| crystal | space group | case | functional | remark | result |
|---|---|---|---|---|---|
| α-quartz SiO2 | P3221 | C on Si's site next to C on Si's site, charge +1, C1 symmetry, local vibrational mode: the highest of 5, mainly a stretch of O-C | HSE06 at r2SCAN's lattice | its lab check passed, but had no case like this | harmonic vibrational frequency 1824 1/cm |
| hexagonal GaN | - | Ga monovacancy next to a B-for-Ga substitution (V(Ga)–B(Ga)), charge -3, C1 symmetry, local vibrational mode: the 3rd highest of 6 found about its light atoms, in a phonon gap | r²SCAN | its lab check passed, but had no case like this; the defect has a further local mode, which wasn't calculated; further local modes may be missing | harmonic vibrational frequency 486 1/cm; harmonic vibrational frequency with the defect's ¹¹B replaced by ¹⁰B 496 1/cm |
| β-Si3N4(0001) with 6.0 NH2/nm² and 6.0 NH/nm² | - | band of the antisymmetric N-C stretch of CH3 bonded to N (mixed with the skeletal bend at Si bonded to two C and two N; rock of CH3 bonded to N; one mode per cell) at the reacting site after the step N-H* + SiMe3(NMe2) → N-SiMe2(NMe2)* + CH4, 1.5 nm² per periodic cell | GGA-PBEsol | such values missed their lab check in r2SCAN+rVV10; the product may have lower forms | harmonic frequency 1192 1/cm |
| monoclinic HfO2 | P21/c | Lu-for-Hf substitution next to a C-for-O substitution (Lu(Hf)–C(O)), charge +3, at a 3-fold site of O, C1 symmetry, local vibrational mode: the 3rd highest of 3, mostly of atoms other than the defect's C | RPBE at r2SCAN's lattice | its lab check passed, but had no case like this; the structure may be metastable in r2SCAN; may lie within the host's longitudinal optical band | harmonic vibrational frequency 827 1/cm |